DFT results

K₂SeO in P6₃mc, No. 186 ([0001] axis strained uniaxially by -0.8%) was studied in PBE0@PBE, where its calculated minimum direct band gap equals 2.979 eV.
HfZr₂N₃ in Cmcm, No. 63 was studied in r2SCAN (remark: doubtful: it includes the strain energy of another functional's geometry), where its formation enthalpy equals -1.99 eV/atom.
Within LAK, Fe₃NiSi₈ in Pmmm, No. 47 is found to have a D(E) averaged from about 0.4 eV below to about 0.4 eV above EF of 0.561 states/eV per atom.
SrAl₂HfO₆ in P4/mmm, No. 123 (pressure: 6 GPa) was studied in PBE, where its lattice parameter along the a axis equals 3.683 Å, its unit-cell parameter c equals 7.380 Å, its crystallographic density Dx equals 6.901 g cm⁻³, its mean NN distance equals 1.980 Å, its minimum distance from Hf to its nearest neighbors equals 2.442 Å and its first-shell Hf bond distance (max.) equals 2.604 Å.
Zn₂STe in P3m1, No. 156 (pressure: 1.5 GPa) was studied in PBE, where its lattice parameter along the a axis equals 4.073 Å, its unit-cell parameter c equals 6.702 Å, its crystallographic density Dx equals 5.009 g cm⁻³, its mean NN distance equals 2.423 Å, its minimum distance from S to its nearest neighbors equals 2.334 Å and its first-shell S bond distance (max.) equals 2.441 Å.
Within PBE, Tb2Y4Ni2Ga in Immm is found to have a formation enthalpy of -0.36 eV/atom.
SnGeO₂ in P4/nmm, No. 129 ((001) plane strained biaxially by +3%) was studied in r2SCAN+rVV10, where its cell volume per atom equals 16.0 Å³/atom.
Within PW91, a free-standing 2D crystal of W₃MoS₇Te (isotropic in-plane strain of -1.2%) is found to have a hole conductivity effective mass (directional harmonic mean) of 0.510 m_e.